DFT results

With r2SCAN+rVV10, we obtain for D019 ZrNi3 a density of states within about 0.4 eV of the Fermi level of 0.337 states/eV per atom.